Computed values

Sn3SiSe5O3 [C2]; HSE06; calculated VBM–CBM gap: 0.19 eV
MnCo<sub>2</sub>Sn [P4/mmm], neutral Va<sub>Mn</sub>, 32-site supercell; PBEsol+DMFT; largest long-lived d-shell local moment in the paramagnetic state: 3.618 Bohr magnetons; largest unscreened (instantaneous) d-shell local moment: 3.757 Bohr magnetons
Mg<sub>4</sub>Sc<sub>4</sub>Sn<sub>4</sub>PN<sub>11</sub> [P1], small pair separation; SCAN+rVV10 (remark: doubtful: it includes the strain energy of another functional's geometry); pair interaction energy (negative = attractive): 0.150 eV
NaFeO<sub>2</sub> [Pc], Sn<sub>Fe</sub>, substituted fraction x = 1/8; DD-RSH-CAM; calculated width of the largest electronic gap close to E<sub>F</sub>: 3.497 eV; calculated E<sub>LUMO</sub> − E<sub>HOMO</sub>: 0.813 eV; net μ<sub>spin</sub> per cell: 4 Bohr magnetons; maximum atom-resolved spin moment: 4.186 Bohr magnetons
Cs<sub>4</sub>Sn<sub>3</sub>PbBr<sub>12</sub> [I4/m]; LDA (remark: doubtful: it includes the strain energy of another functional's geometry); CsPbBr<sub>3</sub>–CsSnBr<sub>3</sub> mixing energy (P4/mbm endmembers as reference): 0.441 meV per atom
Sr<sub>8</sub>SnPbO<sub>12</sub> [R-3]; LDA; Sr<sub>4</sub>SnO<sub>6</sub>–Sr<sub>4</sub>PbO<sub>6</sub> mixing energy (R-3c endmembers as reference): 0.503 meV per atom
CuGa<sub>2</sub>AsSe<sub>2</sub> [I-4m2], Cl<sub>Se</sub>, substituted fraction x = 1/10; mBEEF (remark: doubtful: it includes the strain energy of another functional's geometry); substitution energy: 0.77 eV
Fe3B2 [P4/mbm], Ni substituting for Fe (4-fold site), 1 in 24; PET-OMat-S (machine-learned potential); substitution energy: -0.04 eV